DFT results

a collision-limit estimate on ωB97M(2)//PBE0-D3(BJ) gives the gas-phase reaction GaMe3(SMe2) → GaMe3 + Me2S (remark: not checked against measurements; at the collision or kT/h limit) a log10 of the upper limit to the high-pressure-limit rate constant (s⁻¹) at 400 °C of 13.1.

a collision-limit estimate on ωB97M(2)//PBE0-D3(BJ) gives the gas-phase reaction SnCl3(NHEt) → SnCl3 + NHEt (remark: not checked against measurements) a log10 of the upper limit to the high-pressure-limit rate constant (s⁻¹) at 200 °C of -11.9, a log10 of the upper limit to the high-pressure-limit rate constant (s⁻¹) at 300 °C of -6.4 and a log10 of the upper limit to the high-pressure-limit rate constant (s⁻¹) at 400 °C of -2.6.

a collision-limit estimate on ωB97M(2)//PBE0-D3(BJ) predicts that the gas-phase reaction AsMe3 → AsMe2 + Me (remark: not checked against measurements) has a log10 of the upper limit to the high-pressure-limit rate constant (s⁻¹) at 200 °C of -12.0, a log10 of the upper limit to the high-pressure-limit rate constant (s⁻¹) at 300 °C of -6.7 and a log10 of the upper limit to the high-pressure-limit rate constant (s⁻¹) at 400 °C of -2.9.

a collision-limit estimate on r2SCAN-D4//PBE0-D3(BJ) predicts that the gas-phase reaction TeMe(nPr) → TeMe + nPr (remark: not checked against measurements; spin-orbit coupling is treated only roughly) has a log10 of the upper limit to the high-pressure-limit rate constant (s⁻¹) at 200 °C of -2.3, a log10 of the upper limit to the high-pressure-limit rate constant (s⁻¹) at 300 °C of 1.4 and a log10 of the upper limit to the high-pressure-limit rate constant (s⁻¹) at 400 °C of 4.0.

a collision-limit estimate on r2SCAN-D4//PBE0-D3(BJ) predicts that the gas-phase reaction SiCl(OMe)3 → Si(OMe)3 + Cl (remark: not checked against measurements) has a log10 of the upper limit to the high-pressure-limit rate constant (s⁻¹) at 200 °C of -36.6, a log10 of the upper limit to the high-pressure-limit rate constant (s⁻¹) at 300 °C of -27.2 and a log10 of the upper limit to the high-pressure-limit rate constant (s⁻¹) at 400 °C of -20.6.

a collision-limit estimate on ωB97M-V//PBE0-D3(BJ) predicts that the gas-phase reaction Zn(NiPr2)2 → Zn(NiPr2) + NiPr2 (remark: not checked against measurements) has a log10 of the upper limit to the high-pressure-limit rate constant (s⁻¹) at 200 °C of -13.4, a log10 of the upper limit to the high-pressure-limit rate constant (s⁻¹) at 300 °C of -7.4 and a log10 of the upper limit to the high-pressure-limit rate constant (s⁻¹) at 400 °C of -3.1.

a collision-limit estimate on ωB97M-V//PBE0-D3(BJ) predicts that the gas-phase reaction HfMe4 → HfMe3 + Me (remark: not checked against measurements) has a log10 of the upper limit to the high-pressure-limit rate constant (s⁻¹) at 200 °C of -19.7, a log10 of the upper limit to the high-pressure-limit rate constant (s⁻¹) at 300 °C of -13.0 and a log10 of the upper limit to the high-pressure-limit rate constant (s⁻¹) at 400 °C of -8.3.

a collision-limit estimate on PBE0-D3(BJ) predicts that the gas-phase reaction GaH2Me → GaHMe + H (remark: not checked against measurements) has a log10 of the upper limit to the high-pressure-limit rate constant (s⁻¹) at 200 °C of -18.5, a log10 of the upper limit to the high-pressure-limit rate constant (s⁻¹) at 300 °C of -12.2 and a log10 of the upper limit to the high-pressure-limit rate constant (s⁻¹) at 400 °C of -7.8.

a collision-limit estimate on CCSD(T)//PBE0-D3(BJ) gives the gas-phase reaction SiBr3 → SiBr2 + Br (remark: not checked against measurements) a log10 of the upper limit to the high-pressure-limit rate constant (s⁻¹) at 200 °C of -6.3, a log10 of the upper limit to the high-pressure-limit rate constant (s⁻¹) at 300 °C of -2.4 and a log10 of the upper limit to the high-pressure-limit rate constant (s⁻¹) at 400 °C of 0.4.

a collision-limit estimate on r2SCAN-D4//PBE0-D3(BJ) predicts that the gas-phase reaction Ni(PF3)3 → Ni(PF3)2 + PF3 (remark: not checked against measurements) has a log10 of the upper limit to the high-pressure-limit rate constant (s⁻¹) at 200 °C of -1.0, a log10 of the upper limit to the high-pressure-limit rate constant (s⁻¹) at 300 °C of 2.3 and a log10 of the upper limit to the high-pressure-limit rate constant (s⁻¹) at 400 °C of 4.6.

a collision-limit estimate on ωB97M(2)//PBE0-D3(BJ) predicts that the gas-phase reaction As(OMe)3 → As(OMe)2 + OMe (remark: not checked against measurements) has a log10 of the upper limit to the high-pressure-limit rate constant (s⁻¹) at 200 °C of -17.5, a log10 of the upper limit to the high-pressure-limit rate constant (s⁻¹) at 300 °C of -11.1 and a log10 of the upper limit to the high-pressure-limit rate constant (s⁻¹) at 400 °C of -6.6.

a collision-limit estimate on r2SCAN-D4//PBE0-D3(BJ) gives the gas-phase reaction NiCl → Ni + Cl (remark: not checked against measurements; a ground state's spin is unsure) a log10 of the upper limit to the high-pressure-limit rate constant (s⁻¹) at 200 °C of -25.9, a log10 of the upper limit to the high-pressure-limit rate constant (s⁻¹) at 300 °C of -18.8 and a log10 of the upper limit to the high-pressure-limit rate constant (s⁻¹) at 400 °C of -13.7.

a collision-limit estimate on CCSD(T)//PBE0-D3(BJ) gives the gas-phase reaction Ga(OH)2 → Ga(OH) + OH (remark: not checked against measurements) a log10 of the upper limit to the high-pressure-limit rate constant (s⁻¹) at 200 °C of -5.2, a log10 of the upper limit to the high-pressure-limit rate constant (s⁻¹) at 300 °C of -1.3 and a log10 of the upper limit to the high-pressure-limit rate constant (s⁻¹) at 400 °C of 1.4.

a collision-limit estimate on ωB97M-V//PBE0-D3(BJ) gives the gas-phase reaction AlH(NMe2)2 → Al(NMe2)2 + H (remark: not checked against measurements) a log10 of the upper limit to the high-pressure-limit rate constant (s⁻¹) at 200 °C of -24.7, a log10 of the upper limit to the high-pressure-limit rate constant (s⁻¹) at 300 °C of -17.5 and a log10 of the upper limit to the high-pressure-limit rate constant (s⁻¹) at 400 °C of -12.4.

a collision-limit estimate on CCSD(T)//PBE0-D3(BJ) predicts that the gas-phase reaction WOCl4(OH2) → WOCl4 + H2O (remark: not checked against measurements) has a log10 of the upper limit to the high-pressure-limit rate constant (s⁻¹) at 200 °C of 10.1, a log10 of the upper limit to the high-pressure-limit rate constant (s⁻¹) at 300 °C of 11.2 and a log10 of the upper limit to the high-pressure-limit rate constant (s⁻¹) at 400 °C of 11.9.

a collision-limit estimate on CCSD(T)//PBE0-D3(BJ) predicts that the gas-phase reaction AlMe2(OtBu) → AlMe(OtBu) + Me (remark: not checked against measurements) has a log10 of the upper limit to the high-pressure-limit rate constant (s⁻¹) at 200 °C of -19.8, a log10 of the upper limit to the high-pressure-limit rate constant (s⁻¹) at 300 °C of -13.2 and a log10 of the upper limit to the high-pressure-limit rate constant (s⁻¹) at 400 °C of -8.5.